Calculated properties

optB86b-vdW on r²SCAN geometries gives manganese impurity atoms dissolved in trigonal V2N (P-31m, No. 162) (chemical-potential range limited by precipitation of the pure elements or by vacancies forming spontaneously, without other compounds as competing phases) (remark: the same calculation in r2SCAN missed its lab check) an activation energy for V-vacancy-mediated diffusion at equilibrium under V-rich conditions, referenced to the most stable site of 4.88 eV and an equilibrium Ea for V-vacancy-assisted diffusion from the ground-state site, N-rich of 3.24 eV.